DFT results

When Li2CrO3 [P-1] is calculated with r2SCANh, the band gap by r2SCANh is 2.70 eV and the excess of the least direct gap over the band gap by r2SCANh is 0.00 eV. We ran r2SCAN on Be4O7Y2 [P-4, tetragonal] and found that its magnetic moment is 0.00 μB/atom. When Pb3Mn5V2O16 [P-3m1] is calculated with r2SCAN+U, the formation energy is -2.00 eV/atom. When AuCl2Li [P2/c, monoclinic] is calculated with r2SCAN, the density is 5.40 g/cm³, the energy above competing phases is 28 meV/atom and the cohesive energy is 3.07 eV/atom. We ran r2SCAN on IrS2 [Pnnm] (remark: the magnetic order is undecided) and found that its magnetic moment is 0.00 μB/atom. We ran PBEsol on Li3Ti4O9 [Amm2] and found that its density is 3.66 g/cm³ and its states at Fermi level is 0.11 per eV per atom. We ran r2SCAN+rVV10 on boron oxyfluoride (BOF) [Pnma, orthorhombic] and found that its formation energy is -2.78 eV/atom. Measurements on BOF (phase not stated) find a formation enthalpy of -2.826 eV/atom (298.15 K, solution calorimetry). When Br8Na2Sn3 [P-4m2, tetragonal] is calculated with r2SCAN+rVV10, the formation energy is -1.07 eV/atom. We ran r2SCAN on cesium hexafluorogermanate (Cs2GeF6) [Fm-3m, cubic] and found that its formation energy is -3.02 eV/atom. We ran r2SCAN+rVV10 on Cl6K2Ni [P6_3mc, hexagonal] and found that its formation energy is -1.46 eV/atom. We ran DD-RSH-CAM with spin-orbit coupling on cubic perovskite cesium calcium fluoride [Pm-3m, cubic] and found that its calculated band gap is 12.84 eV. When Cd2CsLuTe4 [P3m1, trigonal] is calculated with r2SCAN, the calculated band gap is 1.72 eV. When Cu2MgMn3O8 [R-3m, rhombohedral] is calculated with r2SCAN+rVV10, the largest atomic moment is 2.66 μB, the magnetisation is 0.75 T and the lead of parallel spins over the best other order is 5 meV per magnetic atom. In experiments on CuMg0.5Mn1.5O4 (alloy, spinel, Fd-3m), the saturation moment per atom is 0.489 μB (4.2 K, treated at 900 C in O2, cooled very slowly). We ran r2SCAN+rVV10 on rhombohedral lanthanum gallate and found that its formation energy is -3.04 eV/atom. We ran r2SCAN+rVV10 on rubidium hexafluorosilicate (Rb2SiF6) [Fm-3m, cubic] and found that its shear modulus is 10 GPa and its Young's modulus is 27 GPa. We ran r2SCAN on BaCrNiS3 [Cmcm, orthorhombic] and found that its formation energy is -1.28 eV/atom.